According to DFT-LDA, a Pb atom occupying a Sn lattice site in ordered SnSi1.5Ge1.5C (C2) (1 out of 6) (remark: doubtful: it includes the strain energy of another functional's geometry) has an energy of substitution of 0.72 eV.

At the DFT (r2SCAN) level, a Mn atom occupying a Ru lattice site in BaNiRuGe2 (I-4m2) (1 out of 5) shows an energy of substitution of 1.36 eV.

At the r²SCAN+rVV10 level, a Hg atom occupying a Na lattice site in sodium hexafluorostannate (P-31m) (1 out of 6) shows an energy of substitution of 5.25 eV.

At the BLYP level, a Sb atom occupying a Bi lattice site in NiBiTe (P3m1) (1 out of 9) (remark: doubtful: it includes the strain energy of another functional's geometry) shows an energy of substitution of -0.08 eV.

At the DFT (r2SCAN) level, a Zn atom occupying an Al lattice site in Zr3AlC2 MAX phase (1 out of 6) shows an energy of substitution of 0.75 eV.

According to PET-OMat-S (machine-learned potential), Bi substituting for Nb in Nb2C (P-3m1) (1 in 18) has an energy of substitution of 4.26 eV.

At the SevenNet-l3i5 (machine-learned potential) level, an Au atom occupying a Ni lattice site in La2Ni2Ga (P4/mbm) (1 out of 12) shows an energy of substitution of -0.54 eV.

According to DFT-LDA, a C atom occupying a P lattice site (next to 2 Al and 2 B) in ordered Ga0.5Al1.5BP3 (C2) (1 out of 18) (remark: doubtful: it includes the strain energy of another functional's geometry) has an energy of substitution of 2.40 eV.

According to DFT (PBEsol), an As atom occupying a Sb lattice site in Nb5Ge2Sb (Fmmm) (1 out of 4) has an energy of substitution of -0.76 eV.

At the DFT (PBEsol) level, a Ni atom occupying a Co lattice site in UCo2Ge2 (I4/mmm) (1 out of 10) shows an energy of substitution of -0.11 eV.

According to DFT (r2SCAN), Ga substituting for Si (6-fold site) in ZrNi6Si4 (P-6m2) (1 in 12) has an energy of substitution of 0.54 eV.

At the SevenNet-0 (machine-learned potential) level, Ge substituting for Ga (8-fold site) in Zr5Ga4 (P63/mcm) (1 in 16) shows an energy of substitution of -0.66 eV.

According to vdW-DF3-opt2, a Ge atom occupying a Ga lattice site (site 3 of 3) in Ga3Al3P4As2 (Cm) (1 out of 9) (remark: doubtful: it includes the strain energy of another functional's geometry) has an energy of substitution of 1.40 eV.

At the HSE06+D3(BJ) level, a Bi atom occupying a S lattice site in 1T-titanium disulfide (P-3m1) (1 out of 18) (remark: doubtful: it includes the strain energy of another functional's geometry) shows an energy of substitution of 2.72 eV.

According to DFT (PBEsol), Ge substituting for In (site 1 of 4) in In4Al3P6As (R3m) (1 in 12) (remark: doubtful) has an energy of substitution of 1.08 eV.

According to hybrid DFT (HSE06), a Li atom occupying a Pd lattice site in Y2Pd2In (P4/mbm) (1 out of 12) has an energy of substitution of 1.92 eV.